When calcium diffusing by the vacancy mechanism in cobalt disilicide (CoSi2) (Fm-3m) (substitutional on the Si site, paired with V_Si) is calculated with optB86b-vdW on r2SCAN geometries (remark: not checked against measurements; the host rearranges differently round the pair and the lone vacancy), the binding energy of the solute–vacancy pair (positive values mean binding) is 2.81 eV. We ran optB86b-vdW on r2SCAN geometries on Sb migration by the vacancy mechanism in TiSi2 (Cmcm) (on Si's site, paired with a vacancy of Si, axes a < c < b) (remark: not checked against measurements) and found that its binding energy of the solute–vacancy pair (positive values mean binding) is 0.77 eV. We ran RPBE on r2SCAN geometries on cobalt diffusing by the vacancy mechanism in AlOs (Pm-3m) (substitutional on the Os site, paired with V_Os) (remark: not checked against measurements) and found that its binding energy of the solute–vacancy pair (positive values mean binding) is 0.06 eV. We ran PBEsol on r2SCAN geometries on lanthanum diffusing by the vacancy mechanism in titanium silicon carbide (Ti3SiC2) (P63/mmc) (substitutional on the Si site, paired with V_Si) (remark: not checked against measurements) and found that its binding energy of the solute–vacancy pair (positive values mean binding) is -0.03 eV. When V migration by the vacancy mechanism in TiSi (Pnma) (on Ti's site, paired with a vacancy of Ti, axes b < c < a) is calculated with r2SCAN (remark: not checked against measurements), the binding energy of the solute–vacancy pair (positive values mean binding) is 0.16 eV. We ran optB86b-vdW on r2SCAN geometries on Os migration by the vacancy mechanism in Ni3Si (Pm-3m) (on Ni's site, paired with a vacancy of Ni) (remark: not checked against measurements) and found that its binding energy of the solute–vacancy pair (positive values mean binding) is 0.19 eV. When chromium diffusing by the vacancy mechanism in pentatitanium trisilicide (Ti5Si3) (P63/mcm) (substitutional on the Ti site, paired with V_Ti) is calculated with r2SCAN (remark: not checked against measurements), the binding energy of the solute–vacancy pair (positive values mean binding) is 0.02 eV. We ran optB86b-vdW on r2SCAN geometries on platinum diffusing by the vacancy mechanism in hafnium carbide (HfC) (Fm-3m) (substitutional on the Hf site, paired with V_Hf) (remark: not checked against measurements) and found that its binding energy of the solute–vacancy pair (positive values mean binding) is 2.15 eV. When rhodium diffusing by the vacancy mechanism in molybdenum monocarbide (MoC) (P-6m2) (substitutional on the C site, paired with V_C) is calculated with optB86b-vdW on r2SCAN geometries (remark: not checked against measurements; the host rearranges differently round the pair and the lone vacancy), the binding energy of the solute–vacancy pair (positive values mean binding) is 1.08 eV. We ran optB86b-vdW on r2SCAN geometries on tungsten diffusing by the vacancy mechanism in AlSc (Pm-3m) (starting from W_Sc + V_Sc, lowest-energy pair with W moved to the Al site) (remark: not checked against measurements; the host rearranges differently round the pair and the lone vacancy) and found that its binding energy of the solute–vacancy pair (positive values mean binding) is 0.75 eV. We ran optB86b-vdW on r2SCAN geometries on tantalum diffusing by the vacancy mechanism in niobium nitride (NbN) (P-6m2) (substitutional on the Nb site, paired with V_Nb) (remark: not checked against measurements) and found that its binding energy of the solute–vacancy pair (positive values mean binding) is 0.01 eV. We ran optB86b-vdW on r2SCAN geometries on beryllium diffusing by the vacancy mechanism in tantalum nitride (TaN) (P-62m) (substitutional on the Ta site, paired with V_Ta) (remark: not checked against measurements; may not be converged with the cell's size) and found that its binding energy of the solute–vacancy pair (positive values mean binding) is 0.36 eV. When hafnium diffusing by the vacancy mechanism in ditungsten carbide (W2C) (P-31m) (substitutional on the W site, paired with V_W) is calculated with r2SCAN (remark: not checked against measurements), the binding energy of the solute–vacancy pair (positive values mean binding) is 0.10 eV. When nickel diffusing by the vacancy mechanism in molybdenum phosphide (MoP) (P-6m2) (substitutional on the P site, paired with V_P) is calculated with PBEsol on r2SCAN geometries (remark: not checked against measurements), the binding energy of the solute–vacancy pair (positive values mean binding) is -0.04 eV. When In migration by the vacancy mechanism in IrSi (Pnma) (on Si's site, paired with a vacancy of Si, axes b < a < c) is calculated with optB86b-vdW on r2SCAN geometries (remark: not checked against measurements), the binding energy of the solute–vacancy pair (positive values mean binding) is 0.40 eV. We ran PBEsol on r2SCAN geometries on beryllium diffusing by the vacancy mechanism in tantalum hemicarbide (Ta2C) (P-3m1) (substitutional on the Ta site, paired with V_Ta) (remark: not checked against measurements) and found that its binding energy of the solute–vacancy pair (positive values mean binding) is 1.03 eV.